Calculated properties

Crystal; Space group; System; Functional; Remark; Isotropic ³¹P hyperfine coupling constant [MHz]; Dipolar ³¹P hyperfine coupling T (A∥ = A_iso + 2T) [MHz]
zinc-blende indium phosphide; F-43m; Au atom occupying an In lattice site, charge +1, spin 3/2, about Td symmetry, nucleus: P with 4 In at 2.56 Å, 10.54 Å from the atom with the most spin, mean of 12 alike; PBEsol on HSE06 geometries; "the ground state is unsure; a mean over unlike nuclei or directions; not a gapped ground state in this method; the isotropic part lacks core polarization; in a test radical the isotropic part was over 25% off the all-electron value"; 2.90; 0.92
zinc-blende GaP; F-43m; vacancy of Ga next to interstitial H, charge -1, spin 1/2, about Cs symmetry, nucleus: P with 4 Ga at 2.36 to 2.38 Å, 3.8 Å from the atom with the most spin; PBEsol on HSE06 geometries; "the isotropic part lacks core polarization; in a test radical the isotropic part was over 25% off the all-electron value"; 28.5; 15.4
4H-silicon carbide; -; Cl atom occupying a C lattice site paired with a P atom occupying a Si lattice site, 4H polytype, charge +1, spin 1/2, on the hexagonal site of C and the hexagonal site of Si, about Cs symmetry, nucleus: P with 3 C at 1.81 Å and 3 Si at 2.47 Å, part of the defect, 4.25 Å from the atom with the most spin; DD-PBE0 on HSE06 geometries; "rough, as it's sensitive to the k-mesh; the isotropic part lacks core polarization"; 7.65; 0.14